Ca2MgPtO6 [P21/c, #14] was studied in r2SCAN, where its V_zz(Ca) equals -2.15 ×10²¹ V/m², its η_Q(Ca) equals 0.23, its Ca quadrupolar coupling constant C_Q (absolute value) equals 2.12 MHz, its max. NQR freq. (Ca) equals 0.453 MHz, its V_zz(Mg) equals -0.36 ×10²¹ V/m² and its η_Q(Mg) equals 0.54.
Within r2SCAN+U, CrAsO4 (chromic arsenate) [Cmmm, #65] is found to have a V_zz(Cr) of 2.75 ×10²¹ V/m², a η_Q(Cr) of 0.01, a Cr quadrupolar coupling constant C_Q (absolute value) of 9.99 MHz, a max. NQR freq. (Cr) of 5.00 MHz, a V_zz(As) of -7.98 ×10²¹ V/m² and a η_Q(As) of 0.46.